First-principles data

Formula & Space group & System & Theory & Remark & E$_{vac}$ − E$_{CBM}$ [eV] & experiment \\
\hline
Ga$_{3}$AsSb$_{2}$ (11$\bar{2}$0) & P3m1 & 8.5 Å thick & PBEsol & - & 4.02 & - \\
PbBr$_{2}$ & R$\bar{3}$m & nanosheet, 5-layer slab & LDA & - & 4.74 & - \\
SnS (010) & Pnma & 6.0 Å thick & WC & - & 4.14 & SnS (Pnma): electron affinity = 3.65 eV (single crystal, 300 K, XPS and IPES) \\
TiSiO4 & P21 & (001) surface, 4.8 Å film & HSE06 & - & 4.94 & - \\
HfZr$_{3}$Se$_{8}$ & P$\bar{3}$m1 & nanosheet, 1 layer thick & rev-vdW-DF2 & - & 5.35 & - \\
GeC & P-6m2 & sheet, 3 layers & rSCAN & - & 3.43 & - \\
Sb4S3SeTe2 & Pm & sheet, 3 layers & r²SCAN+D4 & doubtful & 4.40 & - \\
InAlAsBi & R3m & (11-20) surface, 20.1 Å film & r²SCAN+D3(BJ) & - & 4.23 & - \\
AlBNP (11$\bar{2}$0) & P3m1 & 9.5 Å thick & WC & - & 3.50 & - \\
As$_{2}$Se$_{3}$ & P2$_{1}$/c & nanosheet, 3-layer slab & PBE+D3(BJ) & - & 4.01 & - \\
TaVO$_{5}$ (010) & P2$_{1}$/m & 5.6 Å thick & r²SCAN+rVV10 & - & 4.80 & - \\
Bi$_{2}$Sb$_{2}$Se$_{3}$Te$_{3}$ & Cm & nanosheet, 2-layer slab & HSE06@PBE & doubtful & 4.76 & - \\